## S1 Se3 Zn4 (P-43m), neutral Zn self-interstitial (Znᵢ), 32-atom cell, chemical potentials of the pure elements
BLYP results
remark: doubtful: it includes the strain energy of another functional's geometry
formation energy: 3.65 eV

## Ca2YAu3 (C2/m), Hf substituting for Y, 1 in 4
PBEsol results
density of states within about 0.4 eV of the Fermi level: 0.572 states/eV per atom

## Al4 Cu1 Mo8 Nb2 Pt1 (Cm)
HSE12+SOC results
remark: doubtful: it includes the strain energy of another functional's geometry
energy of mixing from NbMo4CuAl2 and NbMo4PtAl2 in the Pm structure: -10.36 meV/atom

## CdSn₂I₆ (cadmium tin iodide) (C2/m)
HSE12s results
calculated smallest direct gap: 2.692 eV

## NaCuC₂ (sodium copper carbide) (P4/mmm), (1 1 0) facet, 13.1-Å-thick slab
HSE06 results
ionization energy: 6.00 eV

## Mg₂CoSn intermetallic (P6₃/mmc), (0001) facet, 8.6-Å-thick slab
r2SCAN results
density of states within about 0.2 eV of the Fermi level: 0.465 states/eV per atom

## Ce2N2Se (P-3m1), (10-11) surface, 6.1 Å film
HSE06 results
mean distance to the nearest neighbour: 2.263 Å
distance between the film's outermost nuclei: 4.658 Å
shortest distance between two atoms: 2.021 Å

## Zr₇As₄ (zirconium arsenide) (P-1)
r2SCAN results
density of states within about 0.4 eV of the Fermi level: 0.628 states/eV per atom

## C1 Fe6 Si2 (P-62m), In atom occupying a Si lattice site (InSi), 1/6 substitution
LDA results
density of states within about 0.4 eV of the Fermi level: 0.709 states/eV per atom
spin polarisation near the Fermi level: -61.18 %
net spin moment of the cell: 36.85 μB
largest spin moment on one atom: 2.352 μB

## Mg₂ZrIr₃ intermetallic (Cmmm)
optB88-vdW results
density of states within about 0.4 eV of the Fermi level: 0.285 states/eV per atom

## Heusler ScNi₂Ga, neutral Sc vacancy (VSc), 32-atom supercell
PBEsol results
density of states within about 0.4 eV of the Fermi level: 0.718 states/eV per atom

## Nb₂V₃Fe intermetallic (R-3m), Mo atom occupying a Fe lattice site (Mo(Fe)), 1/4 substitution
PBEsol results
density of states within about 0.4 eV of the Fermi level: 0.920 states/eV per atom

## MgZnS₂ (magnesium zinc sulfide) (Pna2₁)
DSH results
calculated widest gap near the Fermi level: 4.778 eV
calculated gap between filled and empty levels: 4.778 eV

## Pd3NiSe6 (R3), neutral Pd vacancy (site 1 of 3), 30-atom cell
HSE12s results
density of states within about 0.4 eV of the Fermi level: 0.420 states/eV per atom

## NiAg2Cu4 (R3m), (11-20) surface, 5.3 Å film
r2SCAN results
magnetic moment: 0.09 μB per atom

## V3Ir (Fm-3m), neutral V vacancy (next to 8 V), 32-atom cell
r2SCAN+SOC results
density of states within about 0.4 eV of the Fermi level: 0.711 states/eV per atom

## Cs₂HgF₆ (cesium mercury fluoride) (Fm-3m), (1 1 0) facet, 9.6-Å-thick slab
r2SCAN results
mean distance to the nearest neighbour: 2.305 Å
distance between the film's outermost nuclei: 9.073 Å
shortest distance between two atoms: 2.035 Å

## Sc8P4Se3S (Fmm2)
PBEsol results
density of states within about 0.4 eV of the Fermi level: 0.362 states/eV per atom
energy of mixing from Sc2PSe and Sc2PS in the Pmmn structure: 3.361 meV/atom

## Ga1 In1 Se2 Te2 Zn1 (C2)
HSE06 results
lattice constant a: 8.324 Å
lattice constant b: 11.46 Å
lattice constant c: 6.013 Å
density: 5.313 g/cm³
mean distance to the nearest neighbour: 2.525 Å
mean distance from Zn to its 4 nearest neighbours: 2.583 Å

## Ba2 Se1 Te1 (P4/mmm), (1 1 0) facet, 6.8-Å-thick slab
r2SCAN results
electron affinity: 2.14 eV

## orthorhombic PbCl₂
HSE06 results
formation energy: -1.20 eV per atom
expt.: formation enthalpy -359.1 kJ/mol (C23, 298 K)

## NbCrN (P4/nmm), P substituting for N, 1 in 8
PBEsol results
substitution energy: 4.21 eV

## Hf₃Ta₄NbC₈ (hafnium tantalum niobium carbide) (P2/m), Bi atom occupying a Ta lattice site (BiTa) (site 1 of 3), 1/8 substitution
MS1 results
remark: doubtful: it includes the strain energy of another functional's geometry
substitution energy: 7.62 eV

## V₃Pd₂ intermetallic (I4/mmm), neutral O interstitial (Oᵢ), 25-atom cell, chemical potentials of the pure elements
LDA results
remark: doubtful: it includes the strain energy of another functional's geometry
formation energy: -1.60 eV

## Mg3WO6 (R-3), Mo substituting for W (site 1 of 2), 1 in 4
r2SCAN+D3(BJ)-ATM results
substitution energy: 1.27 eV

## MoRh₂ intermetallic (Pnma), Fe atom occupying a Rh lattice site (FeRh) (site 1 of 2), 1/16 substitution
HSEsol results
density of states within about 0.4 eV of the Fermi level: 0.413 states/eV per atom

## AgAlS₂ (silver aluminum sulfide) (P3m1), Co atom occupying an Ag lattice site (CoAg), 1/9 substitution
r2SCAN+rVV10 results
substitution energy: 0.85 eV

## Zr₃RuZn₂ intermetallic (P-3m1), Au atom occupying a Zn lattice site (AuZn), 1/12 substitution
PET-OMat-S (machine-learned potential) results
substitution energy: -0.39 eV

## Ba₂RhCu₂ intermetallic (R-3m), Zn atom occupying a Cu lattice site (ZnCu), 1/14 substitution
HSE06 results
substitution energy: -0.33 eV

## Ba₂AuCu intermetallic (Fm-3m), (1 1 0) facet, 8.2-Å-thick slab
PBEsol results
work function: 2.44 eV

## Ca₃Cu₂Mn₂As₄ (calcium copper manganese arsenide) (P-3m1), Ge atom occupying an As lattice site (GeAs) (3-fold site), 1/12 substitution
MACE-MPA-0 (machine-learned potential) results
substitution energy: 1.16 eV

## Ca2LuSbO6 (R-3), (11-20) surface, 11.4 Å film
PBEsol+D3 results
remark: doubtful: it includes the strain energy of another functional's geometry
surface energy: 1.54 J/m²